First-principles data

* CO occupying one S site in an unsupported 1T-phase SnS₂ monolayer: r²SCAN+rVV10+SOC (remark: such values missed their lab check) E(−1/−2) - E_VBM 2.58 eV, E_CBM - E(−1/−2) -0.62 eV, (-1/-2) transition level referenced to vacuum -4.53 eV
* clean β-Ga₂O₃(010), ordered monolayer of the sulfonic acid C4H10O3S (R-SO3H → RSO3* + H*, R = butyl, H* on a surface anion), molecular coverage 4.37 nm⁻², 3 per periodic cell: rev-vdW-DF2 (remark: this kind of calculation missed its lab check; such changes were mostly too negative) ΔWF upon coating (vacuum-level offset, band bending not included) -1.15 eV
* an extra O atom in amorphous Ni50Zr50, in one cell, at the most stable site, with nearby atoms Zr 2.25, Zr 2.26, Zr 2.27, Zr 2.34, Zr 2.34, Zr 2.39 Å away, without zero-point energy: RPBE on rescaled r²SCAN geometries (remark: not checked against measurements; a site's energy may be too low, if the glass itself settled; a most stable site has a host atom moved to another place, and a lower one may have been missed; a learned potential made the glass) E_sol (most stable site, per atom, vs. triplet O₂ gas) -4.39 eV
* (110) face of bare tungsten, ordered monolayer of the carboxylic acid C9H18O2 (R-COOH → RCOO* + ½ H2, R = octyl), molecular coverage 4.72 nm⁻², 1 per periodic cell: rev-vdW-DF2 (remark: this kind of calculation missed its lab check; a carboxylate has bent over, and binds through its carbon too) monolayer thickness (top atom of the uncoated surface to top atom of the molecules, excluding H) 10.1 Å
* Si3Ge (P-4m2) with Te on 0.521% of the Si sites (1.9×10²⁰ cm⁻³), ordered alloy, periodic array of neutral dopants, site beside 2 Si and 2 Ge, at the undoped r2SCAN lattice, site symmetry mm2, no spin-orbit coupling: LAK on r²SCAN geometries (remark: not checked against measurements; another form is close in energy, and other methods may prefer it) change in VBM energy due to doping, with the host atom cores as reference -0.016 eV, unfolded spectral weight of the valence band maximum 98 %, Te character at the top of the valence band 0.4 %, spin splitting at the top of the valence band (E_minority − E_majority) 0.001 eV, change in CBM energy due to doping, with the host atom cores as reference -0.041 eV, band-unfolding weight of the CBM state 98 %
* pentamolybdenum trisilicide (space group I4/mcm, tetragonal), W₅Si₃ structure, sheared on the (010) plane in the [001] direction, all other stresses zero: DFT-r2SCAN (remark: this method missed its lab check) theoretical strength in shear τ_th (first local maximum of the Cauchy stress) 17.3 GPa, τ_ideal/G 0.151
* Ca/Sn co-doped zinc-blende GaN (25% Ca and 25% Sn, as fractions of cation sites), 0 GPa, Ga₂₄Ca₁₂Sn₁₂N₄₈ quasirandom supercell, single configuration: DFT (LDA) (remark: not checked against measurements) cell parameter a 4.744 Å
* (0001) face of β-Si₃N₄ bearing 6.0 NH₂ and 6.0 NH per 100 Å², reaction N-SiH2(NEt2)* + N2H4 → N-SiH2(NHNH2)* + HNEt2 (co-reactant's ligand exchange; following N-H* + SiH2(NEt2)2 → N-SiH2(NEt2)* + HNEt2; the grafted Si is bonded to one NH of the surface), 1.50 nm² supercell: r²SCAN+rVV10 energy of the slab's highest occupied state with respect to vacuum after reaction and desorption of any gaseous byproduct -4.55 eV, E_LUMO of the reacted slab vs. vacuum (any gas-phase product removed) -0.69 eV, change in slab dipole per cell along the outward normal from before to after the step, once any volatile product has left -0.16 e Å
* Ga diffusion in bulk Cu: DFT-r2SCAN (remark: this method missed its lab check) substitutional Ga energy relative to the most stable Ga site there 0.00 eV, energy of the Ga_Cu–v_Cu pair above the most favourable Ga configuration there 1.04 eV
* amorphous Ga-Zn oxide (Ga:Zn = 2:1), O atom (bonded to 2 Ga and 1 Zn; 2.77 Å from the defect) at an O vacancy (charge 0; the missing O was bonded to 2 Ga and 2 Zn; nearest metals Ga at 1.6 Å, Ga at 1.8 Å, Zn at 2.5 Å, Zn at 2.6 Å and Zn at 2.8 Å): LAK on r²SCAN geometries (remark: such values missed their lab check; a learned potential made the glass) nuclear quadrupole coupling constant C_Q of ¹⁷O -3.64 MHz
* 1L WSe₂ covered by amorphous HfO₂, O atom (bonded to 1 H at 0.97 Å and 2 Hf at 2.11 to 2.16 Å; bonded to the added H; 0.8 Å into the amorphous HfO2 from the interface) at a Se vacancy with added 2 H (charge +2; 1.3 Å into the monolayer WSe2 from the interface) in a stack: r²SCAN ΔSCF on HSE06+D3(BJ) geometries (remark: atoms' shifts narrowly missed their lab check; one small model of the interface) O 1s core-level shift with respect to the mean binding energy in the interior of a-HfO₂ without the defect 1.76 eV
* reaction Mo(PhMe)2* → Mo(PhMe)* + PhMe* on Mo(110) precovered with 9.1 O per nm², surface cell area 1.75 nm²: harmonic transition-state theory on r²SCAN+rVV10//rev-vdW-DF2 (remark: the same calculation in rev-vdW-DF2 missed its lab check on clean surfaces' barriers; the barrier may be too high, as the path starts above the reactants' lowest state; the path may rise further; any barrier to entering the layer is left out; only an estimate, as no saddle converged; may be too fast, as any rise to the separated fragments isn't counted) base-10 logarithm of the reaction probability per incident gas molecule at 300 °C, if not blocked by the layer -2.6
* clean (0001) surface of ruthenium, band of the W-F stretch of F bonded to Ru and W (mixed with the skeletal bend at W bonded to five F and three Ru; the lower in wavenumber of 2 such; one mode per cell) at the reacting site after the step WF6 → WF5* + F*, cell area 1.0 nm²: rev-vdW-DF2 (remark: such values missed their lab check in r2SCAN+rVV10; the product may have lower forms) wave number (harmonic) 356 1/cm
* free-standing (1̄11) slab of monoclinic (P21/c) ZrO₂ with 6 cation layers, barium doping in the second cation plane, 1 Ba in place of Zr plus 1 O vacancy per 44 Å², bare surfaces: r²SCAN on r²SCAN+rVV10 geometries (remark: the same calculation in r2SCAN+rVV10 missed its lab check) segregation energy of barium relative to its mid-film position, negative means favorable -0.306 eV per Ba
* gas-phase ligand exchange Cu(P(CH3)3)(acac) + SiH2Cl2 → Cu(P(CH3)3)Cl + SiH2ClOC(CH3)(CHC(CH3)(O)), acac: acetylacetonate: ωB97M-V//ωB97X-D3(BJ) (remark: not checked against measurements) ΔH‡(298 K) relative to separated reactants on the singlet surface 2.8 kJ/mol
* a-SiO₂, surface OH number density = 4.1 per nm², etch step (*O)3Si(OH) + HF(g) + H2O(g) → (*O)2SiF(OH) + *OH + H2O(g) (HF breaking the Si-O back bond, with H2O as the proton's relay), at one SiO₄ unit with initial-state Si–O distances of 1.60, 1.63, 1.64 and 1.64 Å, lateral cell area 1.45 nm²: rev-vdW-DF2//r²SCAN+rVV10 (remark: not checked against measurements; one patch of a glass that a learned potential made; one site of one small amorphous model; the surface is metastable, as it has a lower form) co-adsorption energy of both molecules before reaction (negative if bound) -1.34 eV, energy of the separated products relative to the separated reactants 0.13 eV, energy of reaction at the most favorable site found, from isolated reactants to desorbed products -1.55 eV, ΔE_rxn (separated reactants → adsorbed products, before desorption) -0.57 eV
* monolayer of WSe2, one impact of a neutral 15 eV Ar atom, incident along the normal, on a line that passes 0.51 Å from Se at the top and 1.48 Å from W 1.7 Å below the top, slab at 0 K, at the moment of the greatest force on the projectile: RPBE on r²SCAN geometries (remark: not checked against measurements; one trajectory, not a mean) potential energy U, with U = 0 for the slab at rest and the projectile infinitely far away 10.01 eV
* reaction TiBr* → Ti* + Br* on Si/Ti-terminated C54-TiSi2(131) (axes a < b < c): RPBE//rev-vdW-DF2 intrinsic activation energy of the surface step, from the adsorbed reactant 0.76 eV
* a-InGaZnO (In:Ga:Zn = 1:4:1), O atom (bonded to 3 Ga; 2.85 Å from the defect) at an O vacancy (charge 0; the missing O was bonded to 2 Ga and 1 Zn; nearest metals Zn at 1.3 Å, Ga at 1.5 Å, Ga at 2.9 Å, Ga at 3.2 Å and Ga at 3.3 Å): DFT-r2SCAN (remark: not checked against measurements; a learned potential made the glass; with the core hole its sign may differ) initial-state ΔBE(O 1s) vs. the O mean in the defect-free film 0.24 eV, initial-state chemical shift of the O 1s XPS binding energy from the same atom's defect-free value 0.12 eV
* amorphous InGaZnO4 (cooled at 3 K/ps), Ga atom (bonded to 5 O; 3.07 Å from the defect) at an O vacancy (charge +2; the missing O was bonded to 1 Ga and 2 Zn; nearest metals Zn at 2.1 Å, Ga at 2.1 Å, Zn at 2.9 Å, In at 2.9 Å and Ga at 3.1 Å): DFT-r2SCAN (remark: not checked against measurements; a learned potential made the glass; includes a lasting rearrangement of the glass; without the cell's charged background, about 0.2 eV higher per unit of positive charge; with the core hole its sign may differ) initial-state ΔBE(Ga 1s) vs. the Ga mean in the defect-free film -0.10 eV, initial-state chemical shift of the Ga 1s XPS binding energy from the same atom's defect-free value -0.02 eV
* amorphous In-Ga-Zn oxide (In:Ga:Zn = 1:1:2), Zn atom (bonded to 5 O; 3.37 Å from the defect) at an O vacancy (charge +2; the missing O was bonded to 2 In, 1 Ga and 1 Zn; nearest metals In at 2.3 Å, Zn at 2.5 Å, Ga at 2.8 Å, In at 2.8 Å and Ga at 3.0 Å): LAK on r²SCAN geometries (remark: such values missed their lab check; a learned potential made the glass; the sign means little, as η is near 1) ⁶⁷Zn quadrupole coupling C_Q (eQV_zz/h) 17.0 MHz
* the reaction Ta(CH3O)5(NH)* → Ta(CH3OH)(CH3O)4N* on N-terminated ε-TaN(10-11): optB88-vdW//rev-vdW-DF2 (remark: this method puts whole depositions too far uphill) energy change of the surface reaction, each species adsorbed on its own 0.68 eV
* clean (110) surface of tantalum, C atom (in C2H5; bonded to 2 H and C, and to 3 Ta of the surface) of reacted GaEt3 (split into C2H5Ga (on Ta), C2H5 (on Ta), C2H4 (on Ta) and H (on Ta)), at a coverage of 0.81/nm²: PBEsol ΔSCF on r²SCAN+rVV10 geometries (remark: its lab check passed, but had no case like this; other products may be lower) C 1s binding energy (referenced to the Fermi level, calibrated to one measured line) 284.82 eV
* amorphous GaZnO_x (Ga/Zn = 5/1), Ga atom (bonded to 4 O; 2.78 Å from the defect) at an O vacancy (charge +2; the missing O was bonded to 3 Ga; nearest metals Ga at 1.9 Å, Ga at 2.8 Å, Ga at 2.9 Å, Ga at 3.1 Å and Ga at 3.6 Å): DFT-r2SCAN (remark: such values missed their lab check; a learned potential made the glass; includes a lasting rearrangement of the glass) ⁷¹Ga quadrupole coupling constant (C_Q) 26.4 MHz, quadrupolar asymmetry 0.32